{"compound": "TaRu", "system": "(010) slab, around 10 angstroms thick, outermost ruthenium swapped out for cobalt", "method": "DFT (PBEsol)", "magnetic moment [μB per atom]": 0.21}
{"compound": "ScTiCo2", "space_group": "P4/mmm", "system": "(110) surface, 8.4 Å film", "method": "r2SCAN meta-GGA", "remark": "doubtful", "theoretical band gap [eV]": 0.00}
{"compound": "ordered TaPtAl₀.₂₅In₀.₇₅", "space_group": "P4̄3m", "method": "DFT (PBEsol)", "volume [Å³ per atom]": 19.4}
{"compound": "ZrVSe₄", "space_group": "P2₁", "system": "(001) surface plane, film 13.1 angstroms in thickness", "method": "PBEsol+DMFT", "largest lasting moment of a d shell in the paramagnet [μB]": 1.187, "largest instantaneous moment of a d shell [μB]": 2.062, "mass enhancement of the quasiparticles": 2.503}
{"compound": "Sr₂PdZnAl₆", "space_group": "R3̄", "system": "In replacing Al, sublattice concentration 1/24", "method": "r2SCAN meta-GGA", "substitution energy [eV]": 0.22}
{"compound": "ordered In₀.₄Ga₀.₄Al₀.₂N", "space_group": "Cm", "system": "neutral N interstitial, simulation box of 30 atoms", "method": "DSH", "theoretical gap between filled and empty levels [eV]": 0.771, "net spin moment of the cell [μB]": 1, "largest spin moment on one atom [μB]": 0.304}
{"compound": "ordered Sr₀.₇₅Ca₀.₂₅S", "space_group": "P4/mmm", "system": "(110) surface plane, film 5.9 angstroms in thickness", "method": "DFT (PBEsol)", "surface energy [J/m²]": 0.43}
{"compound": "Ba₆PdAg₅", "space_group": "C2/m", "system": "neutral Pd interstitial, 36-atom cell, μ_i = μ_i(pure element)", "method": "WC", "remark": "doubtful: it includes the strain energy of another functional's geometry", "formation energy [eV]": -0.76}
{"compound": "Ca₂AgIn", "space_group": "Fm3̄m", "method": "HISS", "density of states within about 0.2 eV of the Fermi level [states/eV per atom]": 0.489, "mean Fermi velocity [10⁵ m/s]": 7.979}
{"compound": "Mg₂RhNiSb₂", "space_group": "Ibam", "system": "(010) surface plane, film 12.4 angstroms in thickness", "method": "MACE-MPA-0 (machine-learned potential)", "surface energy [J/m²]": 0.41}
{"compound": "ScNb₂O₆", "space_group": "P2₁/c", "system": "(010) surface plane, film 9.5 angstroms in thickness", "method": "DFT (PBEsol)", "surface energy [J/m²]": 0.96}
{"compound": "Ca₄Ga₂Al", "space_group": "R3̄m", "system": "(101̄1) surface plane, film 4.4 angstroms in thickness", "method": "r2SCAN meta-GGA", "work function [eV]": 2.19}
{"compound": "NiCu", "space_group": "P6₃/mmc", "system": "(101̄0) surface plane, film 4.3 angstroms in thickness", "method": "DFT (PBEsol)", "mean distance to the nearest neighbour [Å]": 2.378, "distance between the film's outermost nuclei [Å]": 2.858, "shortest distance between two atoms [Å]": 2.337}
{"compound": "MnFeSi₂", "space_group": "Fm3̄m", "system": "Re replacing Mn, sublattice concentration 1/8", "method": "r2SCAN meta-GGA", "substitution energy [eV]": 0.66}
{"compound": "KCuTe", "system": "(11-20) film, about 11 Å thick (on the ordered crystal's own axes), with Rb for the outermost K", "method": "r2SCAN meta-GGA", "ionization energy [eV]": 3.71}
{"compound": "Zr2PtNiGe4", "space_group": "Pm", "method": "DFT-LDA", "density of states within about 0.4 eV of the Fermi level [states/eV per atom]": 0.471}
{"compound": "Ag3Sn", "space_group": "P63/mmc", "system": "(10-10) surface, 10.3 Å film", "method": "rev-vdW-DF2", "work function [eV]": 4.51}
{"compound": "Ti₃PdNi₃P₄", "space_group": "Pm", "method": "optPBE-vdW", "remark": "doubtful: it includes the strain energy of another functional's geometry", "formation energy [eV per atom]": -0.87}
{"compound": "TiIrCo₆", "space_group": "P4/mmm", "system": "Pt replacing Ir, sublattice concentration 1/4", "method": "PET-OMat-S (machine-learned potential)", "substitution energy [eV]": -0.14}
{"compound": "In₂SnS", "space_group": "I4̄2d", "system": "(110) surface plane, film 4.4 angstroms in thickness", "method": "DFT (PBEsol)", "ionization energy [eV]": 4.80}
{"compound": "Zn₂Pt₃Si", "space_group": "R3̄m", "method": "r2SCAN meta-GGA", "bulk modulus [GPa]": 181}
{"compound": "zinc-blende indium monoarsenide", "space_group": "F4̄3m", "system": "B replacing In, sublattice concentration 1/16", "method": "r2SCAN meta-GGA", "lattice constant a [Å]": 6.022, "mean distance from the doped site to its 4 nearest neighbours [Å]": 2.169, "change in volume per atom [%]": -4.186}
{"compound": "MgCdZn₄S₆", "space_group": "R3m", "system": "neutral Zn antisite on the Cd site, simulation box of 48 atoms", "method": "DD-PBE0", "theoretical widest gap near the Fermi level [eV]": 3.227, "theoretical gap between filled and empty levels [eV]": 3.227}
{"compound": "CuGeSiP₃", "space_group": "Cm", "method": "HSE06 hybrid DFT", "remark": "doubtful: it includes the strain energy of another functional's geometry", "formation energy [eV per atom]": -0.19}